1. MoAt3 in P63/mcm: DFT-r2SCAN (remark: With all its spins parallel, the crystal lies 187 meV per spin above this order in r2SCAN+rVV10, which is far more than in the model. So its spins don't follow the model, and none of these values can be relied on) magnetic transition temperature (MFA) 401 K, Θ_CW -199 K
2. Lu2V2O7 in P1: r²SCAN+U shifted to the HSE06 gap direct absorption coefficient at 589 nm 27 per μm
3. YInF₆ (yttrium indium fluoride) in Fm3̄m, valence-band holes: HSE06 + SOC thermopower at 900 K for a doping level of 1e+18 cm⁻³ 927 uV/K, thermopower at 900 K for a doping level of 1e+19 cm⁻³ 728 uV/K, thermopower at 900 K for a doping level of 1e+20 cm⁻³ 530 uV/K, thermopower at 900 K for a doping level of 1e+21 cm⁻³ 332 uV/K
4. MnFeCo2P2 in Pmc21: r²SCAN + SOC MAE/V 0.40 MJ/m³, magnetic anisotropy energy (MAE) 0.055 meV per magnetic atom, magnetic anisotropy field H_K 1.1 T, magnetic hardness parameter 0.78, theoretical (BH)_max 163 kJ/m³
5. V₂AlC (0001)/FeB (001): r²SCAN+rVV10 ideal work of separation (W_sep) 5.45 J/m^2, closest atomic contact across the interface 2.12 Å, contact potential difference Φ(film) − Φ(substrate) 0.22 eV
6. amorphous Zr51Al28Si21: DFT-r2SCAN (remark: a learned potential made the glass; the density missed its lab check) mean coordination by solid-angle shells 11.693, mean bond length by solid-angle shells 2.998 Å
7. intermetallic Ba₄Cu in Pm3̄m: DFT-r2SCAN net magnetic moment μ 0.00 μB/atom
8. Cu₂MnTi₃Se₈ (copper manganese titanium selenide) in R3̄m: r²SCAN + SOC local orbital moment on Mn for spin quantisation along the c axis 0.016 μ_B, orbital moment μ_L of Mn for spins parallel to the a axis 0.017 μ_B
9. VCr₂Si₆ (vanadium chromium silicide) in C222: DFT-r2SCAN Curie point temperature 60 K
10. natrotantite (Na₂Ta₄O₁₁), substitutional Ni impurity at the Ta site (Ni_Ta), 18e position (0.36, 0, 0.25), grown under conditions most conducive to this defect: r²SCAN with HSE06 band edges (remark: further charges may be stable) E_f(q = +3, E_F = E_VBM) 0.88 eV, E_f(q = +2, E_F = E_VBM) 1.11 eV
11. Mn2 Ni3 O24 P6 V1 in P1: r²SCAN+U electric field gradient (EFG) V_zz at vanadium nuclei -5.60 ×10²¹ V/m², EFG asymmetry (V) 0.40, magnitude of e²qQ/h at the V site 7.05 MHz, highest V NQR frequency 1.48 MHz
12. Ca1 O1 S1 Zn1 in P6₃mc, S-on-O antisite (S_O), in the growth limit that most favours this defect: r²SCAN with HSE06 band edges E_f(q = +1, E_F = E_VBM) 0.72 eV, E_f(q = 0, E_F = E_VBM) 1.02 eV
13. intermetallic Sc₂Mg₃Cu₂ in Cmmm, neutral vacancy on the Sc sublattice (V_Sc), scandium-rich environment: DFT-r2SCAN unrelaxed defect formation energy 2.55 eV
14. intermetallic Ni₅Rh₂Cu₂ in C2/m: r²SCAN + SOC MAE/V 0.070 MJ/m³, magnetic anisotropy energy (MAE) 0.0065 meV per magnetic atom
15. Au1 S2 Se1 Sn4 in P2/m: DFT-r2SCAN electric field gradient (EFG) V_zz at gold nuclei -15.0 ×10²¹ V/m², EFG asymmetry (Au) 0.51, magnitude of e²qQ/h at the Au site 198 MHz, highest Au NQR frequency 103 MHz
16. Li₂MgPt₂Si₂ (lithium magnesium platinum silicide) in R3̄m: DFT-r2SCAN electric field gradient (EFG) V_zz at platinum nuclei 22.1 ×10²¹ V/m²
17. intermetallic CoRh₂Pt₆ in Fmmm: r²SCAN + SOC MAE/V 1.46 MJ/m³, magnetic anisotropy energy (MAE) 1.2 meV per magnetic atom, magnetic anisotropy field H_K 7.8 T, magnetic hardness parameter 2.88, theoretical (BH)_max 44 kJ/m³
18. R-Nb₂O₅, substitutional Cl impurity at the O site (Cl_O), 4i site at (0.15, 0, 0.51), under the growth conditions most favorable for the defect: r²SCAN with HSE06 band edges (remark: further charges may be stable) E_f(q = +1, E_F = E_VBM) -1.93 eV
19. Hf2Ni on Ga2AsSb(001): DFT-r2SCAN interfacial energy per unit area (γ_int) 0.00 J/m^2
20. SrS2O6 in R3: r²SCAN+rVV10 and r²SCAN e⁻ polaron eff. mass 2.5 mₑ
21. intermetallic Rb₂LiAlBi₂ in Ibam, valence-band holes: HSE06 + SOC thermopower at room temperature for a doping level of 1e+21 cm⁻³ 29 uV/K
22. La4Ir in Cmce, 193Ir Mössbauer spectrum: DFT-r2SCAN quadrupolar splitting for Ir 0.99 mm/s, electric field gradient (EFG) V_zz at iridium nuclei 6.13 ×10²¹ V/m², EFG asymmetry (Ir) 0.50
23. intermetallic Fe₃CoPt₄ in Pmma: r²SCAN + SOC MAE/V 0.36 MJ/m³, magnetic anisotropy energy (MAE) 0.061 meV per magnetic atom
24. intermetallic Zr₄IrGa in I422, recoil-free γ-ray resonance absorption by iridium-193: DFT-r2SCAN quadrupolar splitting for Ir -0.64 mm/s, electric field gradient (EFG) V_zz at iridium nuclei -4.12 ×10²¹ V/m², EFG asymmetry (Ir) 0.00
25. AlTi₄N₃ MAX phase, mobile electrons: HSE06 + SOC peak relaxation-time-normalized power factor at room temperature 9.1 ×10¹⁰ W/(m K² s), peak relaxation-time-normalized power factor at 600 K 22 ×10¹⁰ W/(m K² s), peak relaxation-time-normalized power factor at 900 K 32 ×10¹⁰ W/(m K² s)
26. HfO₂ (010) (Pbca)/GeSb₂Te₄ (0001) interface: r²SCAN+rVV10 with HSE06 band edges (remark: this method missed its lab check) conduction-band edge of the film above that of the substrate 2.33 eV
27. Ba₂CaWO₆ (barium calcium tungsten oxide) in I4/m, substitutional Nb impurity at the W site (Nb_W), in the growth limit that most favours this defect: r²SCAN with HSE06 band edges (remark: further charges may be stable) midgap formation energy -0.14 eV
28. ordered Ga₀.₅Al₀.₅Sb in I4̄2d: r²SCAN+rVV10 and r²SCAN e⁻ polaron eff. mass 0.16 mₑ, hole polaron effective mass 0.33 mₑ
29. Ca₂Ni₃IrAs₄ (calcium nickel iridium arsenide) in P4̄m2, recoil-free γ-ray resonance absorption by iridium-193: DFT-r2SCAN quadrupolar splitting for Ir -1.86 mm/s, electric field gradient (EFG) V_zz at iridium nuclei -12.0 ×10²¹ V/m², EFG asymmetry (Ir) 0.00
30. YAu2Si in Cmcm: DFT-r2SCAN electric field gradient (EFG) V_zz at gold nuclei -9.31 ×10²¹ V/m², EFG asymmetry (Au) 0.94, magnitude of e²qQ/h at the Au site 123 MHz, highest Au NQR frequency 70.1 MHz
31. La4IrAsTe2 in P2/m: r²SCAN+rVV10 electric field gradient (EFG) V_zz at iridium nuclei 43.7 ×10²¹ V/m², EFG asymmetry (Ir) 0.34, magnitude of e²qQ/h at the Ir site 863 MHz, highest Ir NQR frequency 439 MHz
32. N2 S1 Y4 in C2/m: DFT-r2SCAN ΔE_f -1.65 eV per atom